First-principles data

amorphous InGaZnO4 generated with a cooling rate of 3 K/ps, Zn atom (neighbours O at 1.92, 1.93, 2.06 and 2.18 Å; nearest metal Zn at 2.86 Å; 2.28 Å from the defect) at an O vacancy (charge +2; the missing O was bonded to 1 In, 1 Ga and 2 Zn; nearest metals Zn at 2.1 Å, In at 2.2 Å, Zn at 2.3 Å, Ga at 2.6 Å and Ga at 3.6 Å) by HSE06 ΔSCF on r2SCAN geometries (remark: not checked against measurements; a learned potential made the glass; includes a lasting rearrangement of the glass; without the cell's charged background, about 0.2 eV higher per unit of positive charge) -> E_B(Zn 2p) − ⟨E_B(Zn 2p, defect-free film)⟩ 0.65 eV
one CH4 molecule on free-standing pristine hexagonal bilayer SiO2 by RPBE-D3(0) on r2SCAN+rVV10 geometries (remark: r2SCAN+rVV10 missed its lab check on the few such cases measured) -> E_ads (physisorption, negative = bound) -0.131 eV, E_ads at the in-pore minimum (free-gas reference, negative if exothermic) 0.487 eV